crystal & symmetry & method & remark & energy of mixing from HgAl2Te4 and HgIn2Te4 in the I-4 structure [meV/atom] \\
\hline
HgAlInTe$_{4}$ & C2 & SCAN & doubtful: it includes the strain energy of another functional's geometry & -2.455 \\